First-principles data

1. ordered Cd0.2Zn0.8S (R3m, no. 160): PBEsol electron effective mass m* 0.16 m₀
2. ScSbO4 (Cmmm, no. 65), strained +3.6% in shear between [001] and [010]: PBE (remark: doubtful: the differences between the cells may be largely numerical noise or rounding) electron effective mass m* 0.33 m₀